First-principles data

Ag6InAu [P4/mmm, no. 123] / PBE / density of states within about 0.2 eV of the Fermi level 0.269 states/eV per atom
LiInO2 [P4/nmm], +1.5% biaxial strain in the (001) plane / GW (G₀W₀@PBEsol) / calculated smallest direct gap 2.697 eV
Ti3Ir3GeSi2 [P-62m] / PET-OMat-S (machine-learned potential) (remark: without LO-TO splitting) / highest zone-center phonon frequency 425 cm⁻¹
CoPt2NiAl4 [Pm, no. 6] / r2SCAN / formation energy -0.8 eV per atom
rock-salt tin monophosphide [Fm-3m, no. 225] / SCAN / density of states within about 0.2 eV of the Fermi level 0.317 states/eV per atom / mean Fermi velocity 14.06 10⁵ m/s
Mg2OsH6 [Fm-3m, no. 225], (111) in-plane biaxial strain of +2%, no out-of-plane cell relaxation / PBEsol / mean distance to the nearest neighbour 1.844 Å / shortest distance from H to its first shell of neighbours 1.699 Å / longest distance from H to its first shell of neighbours 1.699 Å
Li2ZrWO6 [R3, no. 146] / TPSS (remark: doubtful: it includes the strain energy of another functional's geometry) / formation energy -2.6 eV per atom
ordered Al2BiAs0.5Sb0.5 [P-42m, no. 111] / r2SCAN / bulk modulus 54 GPa
high-temperature hexagonal cesium copper trichloride, at a pressure of 2 GPa / PBEsol / net magnetic moment 0.0 μB per atom
zirconium disulfide (ZrS2) [P42/nmc, no. 137] / PET-MAD-S 1.6 (machine-learned potential) / volume 21 Å³ per atom
ordered W0.25Mo0.75Se1.25Te0.75 [P3m1, no. 156], at a pressure of 8 GPa / rev-vdW-DF2 (remark: doubtful: the gap is so narrow that the bands may be crossed or inverted) / calculated band gap 0.1 eV
BaMgMnSn2 [P4/nmm, no. 129] / PBE / formation energy -0.3 eV per atom
Fe3Au3O8 [R32, no. 155], biaxially strained by -1% in the (0001) plane / CHGNet 0.3.0 (machine-learned potential) / volume 13 Å³ per atom
HfSiC2 [R3m, no. 160] / PET-OMat-S (machine-learned potential) (remark: without LO-TO splitting) / highest zone-center phonon frequency 762 cm⁻¹
ordered ScIn0.5Ga0.5O3 [R3, no. 146], -1.5% axial strain in the [1-100] direction / PBEsol / volume 11 Å³ per atom
barium aluminum tantalate (Ba2AlTaO6) [P4/mmm, no. 123] / PBEsol (remark: doubtful) / mean electron effective mass 0.41 electron masses
ordered Cd0.75Hg0.25S [Pm, no. 6] / PBE / mean distance from the S site to its 4 nearest neighbours 2.577 Å
LaMn3As3 [P63/mmc, no. 194] / PBE / largest spin moment on one atom 3.760 μB
ScY2AlO6 [P-6m2, no. 187], using the ScIn2AlO6 cell parameters / PBE / mean distance to the nearest neighbour 2.007 Å / mean distance from the Y site to its 6 nearest neighbours 2.246 Å
RuPdNi2Si2Ge2 [Pm, no. 6] / PET-OMat-S (machine-learned potential) / formation energy -0.4 eV per atom
cubic cesium manganese fluoride / HSE06 / calculated band gap 6.2 eV
TaVN2 [Amm2, no. 38], (001) in-plane biaxial strain of +1.6%, no out-of-plane cell relaxation / SCAN (remark: doubtful) / density of states within about 0.2 eV of the Fermi level 0.079 states/eV per atom
TmLi2In [Fm-3m], on the lattice of TmAu2In / MACE-MPA-0 (machine-learned potential) / shear modulus (Hill average) 23.58 GPa / Young's modulus (Hill average) 58.22 GPa / elastic constant C11 54.43 GPa / elastic constant C12 27.59 GPa / elastic constant C44 34.38 GPa / Poisson's ratio (Hill average) 0.234
ordered BiSbSe1.5Te1.5 [Cm, no. 8] / r2SCAN+D3(BJ) (remark: doubtful: it includes the strain energy of another functional's geometry) / formation energy -0.2 eV per atom
Ti2CSn MAX phase, shear strain of +2.25% between the [11-20] and [1-100] directions / MACE-MPA-0 (machine-learned potential) / energy relative to the unstrained cell 2.024 meV/atom / shear stress 1.918 GPa
In2GaN3 [Cm, no. 8] / PBEsol / volume 14 Å³ per atom
NaInO2 [R-3m], -2% uniaxial strain along [11-20] / MACE-MPA-0 (machine-learned potential) / energy relative to the unstrained cell 2.841 meV/atom / uniaxial stress, positive in tension -3.577 GPa
Hf2CN [C2/m, no. 12], ordered, space group C2/m / PW91 / density of states within about 0.4 eV of the Fermi level 0.209 states/eV per atom
MgNiSe2 [Cm] / PBE / volume 23 Å³ per atom
AlTaO4 [Cmc21], -3% uniaxial strain along [001] / PBE (remark: doubtful) / hole mass (harmonic mean over directions) 1.241 m_e
ordered YSc0.5In0.5N2 [C2/m, no. 12], uniaxially strained by +2.4% along [001], zero transverse strain / PBEsol / mean distance to the nearest neighbour 2.339 Å / shortest distance from In to its first shell of neighbours 2.363 Å / longest distance from In to its first shell of neighbours 2.454 Å
CoNi4Cu5 [P-6m2, no. 187], biaxially strained by -2.25% in the (0001) plane / PBEsol (remark: doubtful) / volume 10 Å³ per atom